Crystal	Space group	Case	Method	Lattice constant a [Å]	Unit-cell parameter b [Å]	c-axis lattice parameter [Å]	Mass density [g/cm^3]	Average nearest-neighbor distance [Å]	min. Si–1NN distance [Å]
GeO4Si	P21	under 8 GPa pressure	DFT-r2SCAN	4.437	7.839	4.831	3.644	1.622	1.590